Ba₂GeSe (space group Cmcm) by r2SCAN+rVV10 → G-modulus 20 GPa, Young's modulus (Y) 50 GPa
MgBeSi2As4 (space group I-4) by r2SCAN meta-GGA → G-modulus 44 GPa, Young's modulus (Y) 109.2 GPa
MnCaNaO₄ (space group Cmcm) by r2SCAN+U → G-modulus 35 GPa, Young's modulus (Y) 92 GPa
Ta₂LaNaO₇ (space group I-4m2) by r2SCAN meta-GGA → G-modulus 46 GPa, Young's modulus (Y) 118 GPa
Mg₃TeO₆ (space group R-3) by r2SCAN meta-GGA → G-modulus 77 GPa, Young's modulus (Y) 194 GPa
Nb3Ni3C (space group Fd-3m) by r2SCAN meta-GGA → G-modulus 110 GPa, Young's modulus (Y) 282 GPa
Ba2Rh3Sn5 (space group Ibam) by r2SCAN meta-GGA → G-modulus 27 GPa, Young's modulus (Y) 71 GPa
Li3MnNb4O12 (space group P1) by r2SCAN meta-GGA → G-modulus 80 GPa, Young's modulus (Y) 201 GPa